{"compound": "clean Ge(001)-2×1", "system": "reaction GeH3CH3(g) → GeH2CH3* + H* (dissociative adsorption) at neighbouring atoms of two dimers in one row (bare Ge and bare Ge), 2.56 nm² cell", "method": "r2SCAN+rVV10", "d(Ge–Ge) at the TS (bond formed) [angstrom]": 2.93, "d(H–Ge) at the TS (bond formed) [angstrom]": 1.74, "TS bond length of the Ge–H bond that is cleaved [angstrom]": 1.83, "minimum possible magnitude of the imaginary frequency at the saddle point [cm-1]": 193}